Computed values

Crystal & Space group & Functional & Result \\
\hline
C18H10F2N2O4 & P-1 & r2SCAN+rVV10 & bulk over shear modulus 2.63; longitudinal sound speed 3.49 km/s; transverse sound speed 1.75 km/s; mean sound speed 1.97 km/s; Debye temperature 272 K; minimum lattice thermal conductivity 0.84 W/(m K) \\
rhombohedral Ni4 Sc3 & R-3 & r2SCAN & reflectance (450 nm) 52 %; reflectance (550 nm) 53 %; reflectance (633 nm) 56 %; reflectance (650 nm) 57 % \\
orthorhombic Ca2 Ga5 Ge1 & Cmcm & r2SCAN & electrons per atom (filled shells, Ga 4s) 1.1; band centre from the Fermi level (filled shells, Ga 4s) -6.88 eV; electrons per atom (filled shells, Ga 4p) 2.3; band centre from the Fermi level (filled shells, Ga 4p) -3.64 eV; electrons per atom (filled shells, Ge 4s) 1.3; band centre from the Fermi level (filled shells, Ge 4s) -8.97 eV \\
trigonal Ge1 Na2 P2 Sn1 & P3m1 & r2SCAN+rVV10 shifted to the HSE06 gap & refractive index at long wavelengths 3.05; electronic permittivity 9.32; refractive index at 589 nm 3.66; birefringence at long wavelengths 0.373; birefringence at 589 nm 0.467; onset of direct absorption at 1 per μm 1.91 eV \\
orthorhombic Cs1 Li1 Np1 Se3 & Cmcm & r2SCAN+rVV10 & effective density of valence states at 300 K 1.5e+20 per cm³; distance to the next valence band of its spin 0.00 eV; distance to the valence top of the other spin 0.44 eV \\
tetragonal Au3 In4 Sr2 Zn1 & P-4m2 & r2SCAN & electrons per atom (filled shells, In 5p) 2.6; band centre from the Fermi level (filled shells, In 5p) -2.63 eV \\
tetragonal B4 Eu1 Os4 & P4₂/n & r2SCAN & log moment slope with log volume 0.24; hydrostatic bulk modulus 258 GPa \\
monoclinic Cs1 H5 O8 P2 & P2₁/c & r2SCAN & mean Bader charge (Cs) 0.94 e; mean Bader charge (H) 0.67 e; mean Bader charge (P) 3.88 e; mean Bader charge (O) -1.51 e \\